First-principles data

formula	space group	system	method	remark	result
SiO₂(101) (α-cristobalite, single SiOH: 4.9 nm⁻²)	-	O atom (in C9H17N2O3Zr; bonded to H and O; accepting an H bond from O, donating an H bond to O) of the adsorbed product of the step O-Zr(C5H5)(NMe2)2* + O3 → O-Zr(C5H5)(NMe2)(NMeCH2-OOOH)* (earlier: ZrCp(NMe2)3 binds at O-H and loses NMe2 as HNMe2), adsorbate coverage of 0.61 per nm²	r2SCAN ΔSCF on r2SCAN+rVV10 geometries	not checked against measurements; the product may have lower forms	O 1s initial-state shift vs O bound to O in gaseous O₃ -1.12 eV
amorphous Al2O3 with 7.2 OH per nm²	-	O atom (in a molecule with no bond to the surface; bonded to H and O; accepting an H bond from O, donating an H bond to O; one of 2 alike) of intact adsorbed H2O2, coverage 0.90 per nm²	r2SCAN ΔSCF on r2SCAN+rVV10 geometries	one small patch, and a learned potential made the glass; the surface is metastable, as it has a lower form	O 1s initial-state shift vs. the substrate line 2.06 eV
InGaZnO4	P2/m	Mg on Zn's site next to interstitial O, Ga and Zn ordered in rows, charge +2, atom: O with 2 O at 1.46 to 1.51 Å, 1 In at 2.29 Å and 1 Mg at 2.39 Å, part of the defect	r2SCAN ΔSCF	such values missed their lab check	initial-state contribution to the O 1s core-level shift relative to the average over O sites in the perfect crystal 5.48 eV
fluorinated hexagonal La2O3(0001), with 15.0 F per nm²	-	surface O atom (bonded to 4 La; 2.3 Å below the surface's top heavy atom)	r2SCAN ΔSCF on r2SCAN+rVV10 geometries	its lab check passed, but had no case like this; one of several forms of this termination; the surface is metastable, as it has a lower form; the substrate's O line converged slowly	O 1s initial-state shift vs. the substrate line -0.16 eV
OH-terminated m-HfO₂(1̄11) (terminal OH: 2.3 nm⁻², bridging OH: 2.3 nm⁻²)	-	surface O atom (bonded to 2 H and Hf; 0.5 Å above the adsorbate-free surface's top heavy atom) beside intact adsorbed CoCp(CO)2, adsorbate coverage of 0.76 per nm²	r2SCAN ΔSCF on r2SCAN+rVV10 geometries	its lab check passed, but had no case like this; a bond of the surface opens	O 1s initial-state shift vs. the substrate line 2.44 eV